Computed values

## freestanding Hf₀.₅Zr₀.₅O₂ membrane with (001) faces and 3 cation layers, derived from the monoclinic P21/c polymorph, Hf and Zr in alternate planes, bare
PBEsol on r2SCAN+rVV10 geometries results
remark: not checked against measurements; it may have no barrier to the lower form; only metastable
surface formation energy (mean of both faces): 1.78 J/m²
relative energy with the bulk monoclinic (P21/c) phase set to zero: 986.9 meV per cation
absolute vacuum-level difference between the two surfaces: 0.30 eV

## freestanding HfO₂ membrane with (001) faces and 6 cation layers, derived from the monoclinic P21/c polymorph, with 1 × (O replaced by NH) on each face per 26 Å² cell
r2SCAN+rVV10 results
remark: not checked against measurements
surface formation energy (mean of both faces, relative to the crystal and free NH3 and H2O at 0 K): 2.67 J/m²
energy with respect to the bulk monoclinic (P21/c) phase and isolated NH₃ and H₂O molecules at 0 K: 731.0 meV per cation
energy of reaction of the bare film with NH₃ to release H₂O, per O replaced by NH (exothermic if negative): 1.040 eV

## freestanding (100)-oriented ZrO₂ thin film 4 cation layers thick, cut from the ferroelectric orthorhombic Pca2_1 phase, polar axis c, bare
HSE06 on r2SCAN+rVV10 geometries results
remark: not checked against measurements; it may have no barrier to the lower form; only metastable
surface formation energy (mean of both faces): 1.75 J/m²
relative energy with the bulk monoclinic (P21/c) phase set to zero: 766.7 meV per cation
absolute vacuum-level difference between the two surfaces: 0.38 eV

## freestanding rutile-type TiO₂ (P42/mnm) nanosheet with (001) faces and a thickness of 10 cation layers, 2×2 cell, with 2 × (O replaced by 2 F) on each face per 84 Å² cell
LDA on r2SCAN+rVV10 geometries results
remark: not checked against measurements
surface formation energy (mean of both faces, relative to the crystal and free HF and H2O at 0 K): 0.70 J/m²
ΔE_rxn per O exchanged for 2 F (clean-slab reference, HF consumed, H₂O formed, negative if favored): -2.335 eV
absolute vacuum-level difference between the two surfaces: 0.01 eV

## ZrSi₂ (zirconium disilicide) (space group Cmcm), (1 1 0) face, outer planes as cut: Si/Si/Si/Si at depths of 0.0/0.7/1.1/1.8 Å, axes: 3.7 × 14.8 × 3.7 Å
optB88-vdW//rev-vdW-DF2 results
remark: not checked against measurements
surface formation energy (at mid-range chemical potentials): 1.81 J/m²

## VSi₂ (vanadium disilicide) (space group P6₂22), (101̄2) face, outer planes as cut: Si/VSi/V/VSi at depths of 0.0/0.4/0.8/1.2 Å
rev-vdW-DF2 results
remark: not checked against measurements
surface formation energy (at mid-range chemical potentials): 2.81 J/m²
surface formation energy (Si-poor limit): 2.75 J/m²
surface formation energy (Si-rich limit): 2.86 J/m²

## free-standing wurtzite (P6_3mc) ZnO(0001) slab with 3 cation layers, 2×2 cell, with 1 × (O²⁻ added on the positive face and O²⁻ taken off on the negative face) per 36 Å² cell
HSE06 on r2SCAN+rVV10 geometries results
remark: not checked against measurements
surface formation energy (mean of both faces): 1.47 J/m²
energy relative to bulk wurtzite (P63mc): 553.4 meV per cation
vacuum level on the side the polarization points toward minus that on the opposite side: -0.10 eV